Formula	Space group	System	Method	Remark	Formation energy [eV]
Cd4HgSeTe4	Cm	neutral Hg-on-Cd antisite (next to 4 Te), 30-atom cell, from the pure elements	PBEsol	-	0.49
Ni-Ag-Cu-Sn compound NiAg<sub>5</sub>Cu<sub>6</sub>Sn<sub>4</sub>	Pm	neutral Ag vacancy (site 4 of 5), 32-atom host supercell, chemical potentials taken from the elemental phases	LDA	doubtful: it includes the strain energy of another functional's geometry	0.52
ikunolite (Bi<sub>4</sub>S<sub>3</sub>)	-	neutral S vacancy (6-fold site), in the bismuth-rich limit, using a cell of 28 atoms	LDA	doubtful: it includes the strain energy of another functional's geometry	1.64
yttrium indium selenide (YInSe<sub>2</sub>)	R-3m	neutral Y vacancy, 28-atom host supercell, chemical potentials taken from the elemental phases	SevenNet-0 (machine-learned potential)	-	4.73
barium titanium ruthenium oxide (Ba<sub>2</sub>TiRuO<sub>6</sub>)	I4/mmm	neutral O vacancy, 30-atom host supercell, chemical potentials taken from the elemental phases	MACE-MPA-0 (machine-learned potential)	-	3.77
ordered MoSe<sub>1.5</sub>Te<sub>0.5</sub>	P3m1	neutral Se vacancy (site 1 of 3), 24-atom host supercell, chemical potentials taken from the elemental phases	PET-OMAD-S (machine-learned potential)	doubtful: it includes the strain energy of another functional's geometry	3.21
tantalum niobium oxide (TaNbO<sub>5</sub>)	C2	neutral O vacancy (site 1 of 6), 28-atom host supercell, chemical potentials taken from the elemental phases	HSE06	doubtful: it includes the strain energy of another functional's geometry	6.68
molybdenum platinum germanide (MoPt<sub>2</sub>Ge<sub>3</sub>)	Pmc2<sub>1</sub>	neutral Ge vacancy (next to 2 Ge, 2 Mo and 4 Pt), 24-atom host supercell, chemical potentials taken from the elemental phases	r²SCAN	-	2.51
Ti-Ta-Al compound Ti<sub>2</sub>TaAl<sub>3</sub>	Cmmm	neutral Ti vacancy, 36-atom host supercell, chemical potentials taken from the elemental phases	r²SCAN	-	2.45
Al<sub>2</sub>Ga<sub>4</sub>P<sub>3</sub>As<sub>3</sub>	Pm	neutral Ga on the Al site (site 2 of 2), 24-atom host supercell, chemical potentials taken from the elemental phases	r²SCAN	-	0.42
Sr-Au-Sn compound SrAu<sub>4</sub>Sn	F-43m	neutral Sn vacancy, 24-atom host supercell, chemical potentials taken from the elemental phases	HSE06	doubtful: it includes the strain energy of another functional's geometry	0.82
calcium platinum phosphide (CaPtP)	P2<sub>1</sub>3	neutral P vacancy, 24-atom host supercell, chemical potentials taken from the elemental phases	PBEsol	-	2.67
hafnium tantalum niobium carbide (HfTa<sub>2</sub>Nb<sub>3</sub>C<sub>6</sub>)	P3m1	neutral Ta vacancy (site 2 of 2), 48-atom host supercell, chemical potentials taken from the elemental phases	PBEsol	doubtful	5.03
Ti-Ta-Ni-Al compound Ti<sub>2</sub>TaNi<sub>2</sub>Al<sub>5</sub>	P4/mbm	neutral Al vacancy (next to 4 Al, 4 Ni and 4 Ti), 40-atom host supercell, chemical potentials taken from the elemental phases	r²SCAN	-	1.56
ScAu4Zn2Al	R-3m	neutral Sc vacancy, 32-atom cell, from the pure elements	AM05	doubtful: it includes the strain energy of another functional's geometry	3.02
La-Ga-Al compound LaGaAl<sub>3</sub>	I4mm	neutral Al vacancy (4-fold site), 45-atom host supercell, chemical potentials taken from the elemental phases	r2SCAN+D4	doubtful: it includes the strain energy of another functional's geometry	0.89
ZnLaPS	R-3m	neutral Zn vacancy, 32-atom host supercell, chemical potentials taken from the elemental phases	r²SCAN	-	2.46
Ag<sub>3</sub>CoC<sub>6</sub>N<sub>6</sub>	P-31m	neutral N on the C site, 32-atom host supercell, chemical potentials taken from the elemental phases	PBEsol	-	0.49
Mg-Ag-Sn compound MgAg<sub>2</sub>Sn	P4/mmm	neutral Sn on the Ag site, 32-atom host supercell, chemical potentials taken from the elemental phases	PET-OMAD-S (machine-learned potential)	-	0.41
LiF<sub>2</sub>H	P6<sub>3</sub>/mmc	neutral H vacancy, 32-atom host supercell, chemical potentials taken from the elemental phases	SevenNet-l3i5+D3(BJ) (machine-learned potential)	-	3.24
Ba2SrCa	P4mm	neutral Ba interstitial, 32-atom cell, from the pure elements	PET-OMAD-S (machine-learned potential)	-	1.33
hafnium tin oxide (HfSnO<sub>4</sub>)	P-42<sub>1</sub>m	neutral Sn on the Hf site, 24-atom host supercell, chemical potentials taken from the elemental phases	SCAN	doubtful: it includes the strain energy of another functional's geometry	5.70
Y-Cu-Ga compound YCu<sub>2</sub>Ga<sub>2</sub>	I4/mmm	neutral Cu vacancy, 25-atom host supercell, chemical potentials taken from the elemental phases	HSE06	doubtful: it includes the strain energy of another functional's geometry	0.64
Ir-Co-Al compound IrCo<sub>5</sub>Al<sub>2</sub>	Amm2	neutral Al on the Co site (site 1 of 3), 32-atom host supercell, chemical potentials taken from the elemental phases	MACE-MPA-0 (machine-learned potential)	doubtful: the cells may differ in a second way, such as a distortion that only some of them made, so their differences needn't come from the stated change	-0.79
MnRaTeO<sub>6</sub>	P312	neutral Ar interstitial, 27-atom host supercell, chemical potentials taken from the elemental phases	PBEsol	-	2.10
Hf-W-Al compound Hf<sub>3</sub>WAl<sub>8</sub>	Cm	neutral Hf vacancy (next to 12 Al, 1 Hf and 3 W), 36-atom host supercell, chemical potentials taken from the elemental phases	HSE06	doubtful: it includes the strain energy of another functional's geometry	2.41
Be2Zn4SeTe5	Cm	neutral Zn vacancy (site 3 of 4), 36-atom cell, from the pure elements	PET-OMAD-S (machine-learned potential)	-	1.80
MnFeGa12	Amm2	neutral Ga vacancy (next to 1 Fe, 9 Ga and 1 Mn), 28-atom cell, from the pure elements	r²SCAN	doubtful: a label or description may not fit the structure that was computed	-0.49
copper antimonide (Cu<sub>11</sub>Sb<sub>3</sub>)	Pm	neutral Cu on the Sb site (site 1 of 3), in the copper-rich limit, using a cell of 28 atoms	HSE06	doubtful: it includes the strain energy of another functional's geometry	0.09
Ga<sub>3</sub>PAs<sub>2</sub>	C222	neutral P vacancy, 24-atom host supercell, chemical potentials taken from the elemental phases	r2SCAN+D3(BJ)-ATM	-	3.76
platinum palladium germanide (Pt<sub>2</sub>PdGe)	Fmmm	neutral Pt vacancy (13-fold site), 32-atom host supercell, chemical potentials taken from the elemental phases	HSE06	doubtful: it includes the strain energy of another functional's geometry	1.14
CaAuAgIn	F-43m	neutral Ca vacancy, 32-atom cell, from the pure elements	HSE06	doubtful: it includes the strain energy of another functional's geometry	0.63